DFT results

crystal & method & remark & adsorption Gibbs free energy ΔG$_{ads}$(T, p) at T = 200 °C and p = 10 Pa, harmonic approximation [eV] & adsorption Gibbs free energy ΔG$_{ads}$(T, p) at T = 300 °C and p = 10 Pa, harmonic approximation [eV] & adsorption Gibbs free energy ΔG$_{ads}$(T, p) at T = 400 °C and p = 10 Pa, harmonic approximation [eV] \\
\hline
CH$_{3}$Br bound to the Si-terminated (210) face of TiSi (unit cell with b < c < a) & RPBE//rev-vdW-DF2 & the same calculation in rev-vdW-DF2 missed its lab check on binding energies & 0.90 & 1.12 & 1.34 \\
SiBr3CH3 adsorbed on Mo/Si-terminated tetragonal MoSi2(110) & rev-vdW-DF2 & this method missed its lab check on binding energies & -0.96 & -0.70 & -0.44 \\
CH$_{2}$CHCCH adsorbed on the Mo(111) surface & RPBE//rev-vdW-DF2 & the same calculation in rev-vdW-DF2 missed its lab check on binding energies & -1.32 & -1.02 & -0.72 \\
C$_{2}$H$_{6}$ adsorbed on the Rh(211) surface & optB88-vdW//rev-vdW-DF2 & the same calculation in rev-vdW-DF2 missed its lab check on binding energies & 0.58 & 0.78 & 0.98 \\
adsorbed CH$_{3}$Cl on Al/Rh-terminated RhAl(110) & optB88-vdW//rev-vdW-DF2 & the same calculation in rev-vdW-DF2 missed its lab check on binding energies & 0.60 & 0.81 & 1.02 \\
adsorbed SiF$_{4}$ on Co/Si-terminated CoSi(100) & optB88-vdW//rev-vdW-DF2 & the same calculation in rev-vdW-DF2 missed its lab check on binding energies & 0.76 & 0.97 & 1.18 \\
CH$_{3}$NC(CH$_{3}$)NCH$_{2}$ adsorbed on the Ru(10$\bar{1}$5) surface & optB88-vdW//rev-vdW-DF2 & the same calculation in rev-vdW-DF2 missed its lab check on binding energies & -2.26 & -1.96 & -1.67 \\
AlCp adsorbed on Al-terminated RuAl(100) & r2SCAN+rVV10//rev-vdW-DF2 & the same calculation in rev-vdW-DF2 missed its lab check on binding energies & 0.18 & 0.40 & 0.63 \\
HBr adsorbed on the Si-terminated NbSi$_{2}$(10$\bar{1}$2) surface & r2SCAN+rVV10//rev-vdW-DF2 & the same calculation in rev-vdW-DF2 missed its lab check on binding energies & 0.74 & 0.94 & 1.14 \\
SiF2 adsorbed on Si-terminated IrSi(011) (axes b < a < c) & optB88-vdW//rev-vdW-DF2 & the same calculation in rev-vdW-DF2 missed its lab check on binding energies & -1.42 & -1.16 & -0.90 \\
SiClI$_{3}$ on Si-terminated C54-TiSi$_{2}$(111) & r2SCAN+rVV10//rev-vdW-DF2 & the same calculation in rev-vdW-DF2 missed its lab check on binding energies & 0.67 & 0.93 & 1.20 \\
HCHO adsorbed on the Al-terminated Al$_{3}$Ti(110) surface & optB88-vdW//rev-vdW-DF2 & the same calculation in rev-vdW-DF2 missed its lab check on binding energies & -0.38 & -0.12 & 0.14 \\
Pt(MeCp)(CH3)3 adsorbed on Si-terminated PtSi(011) (axes b < a < c) & rev-vdW-DF2 & this method missed its lab check on binding energies & 0.41 & 0.70 & 0.99 \\
adsorbed Co(CH$_{2}$CHCH$_{2}$)(CO)$_{3}$ on Co/Si-terminated CoSi$_{2}$(110) & r2SCAN+rVV10//rev-vdW-DF2 & the same calculation in rev-vdW-DF2 missed its lab check on binding energies & 0.67 & 0.93 & 1.19 \\
AlF adsorbed on the Ir(111) surface & RPBE//rev-vdW-DF2 & the same calculation in rev-vdW-DF2 missed its lab check on binding energies & -1.83 & -1.59 & -1.36 \\
atomic F adsorbed on Si-terminated MnP-type RhSi(011) (axes b < a < c) & r2SCAN+rVV10//rev-vdW-DF2 & the same calculation in rev-vdW-DF2 missed its lab check on binding energies & -4.39 & -4.18 & -3.97 \\
AlH(CH$_{3}$)Cl on Al-terminated θ-CuAl$_{2}$(001) & optB88-vdW//rev-vdW-DF2 & the same calculation in rev-vdW-DF2 missed its lab check on binding energies & -0.43 & -0.17 & 0.10 \\
adsorbed C$_{2}$H$_{2}$ on Ni/Si-terminated NiSi(111) & RPBE//rev-vdW-DF2 & the same calculation in rev-vdW-DF2 missed its lab check on binding energies & -0.93 & -0.67 & -0.40 \\
F adatom on W(110) & rev-vdW-DF2 & this method missed its lab check on binding energies & -4.08 & -3.87 & -3.67 \\
CH3CHO adsorbed on Ni-terminated δ-Ni2Si(100) (axes b < a < c) & optB88-vdW//rev-vdW-DF2 & the same calculation in rev-vdW-DF2 missed its lab check on binding energies & 0.25 & 0.50 & 0.74 \\
adsorbed CH$_{3}$Cl on Al/Sc-terminated Al$_{3}$Sc(111) & rev-vdW-DF2 & this method missed its lab check on binding energies & 0.47 & 0.68 & 0.89 \\
adsorbed CH$_{4}$ on Al/Ni-terminated NiAl(110) & rev-vdW-DF2 & this method missed its lab check on binding energies & 0.69 & 0.85 & 1.00 \\